C<sub>4</sub>Ge<sub>4</sub>Pb<sub>3</sub>Si<sub>5</sub> (Pm)
functional: PET-OMAD-S (machine-learned potential)
formation energy per atom: 0.45 eV atom⁻¹